DFT results

With DFT (PBEsol), we obtain for a 2D sheet of Ge2S3Se (cell parameters taken from Sn2S3Se) a theoretical band gap of 0.47 eV.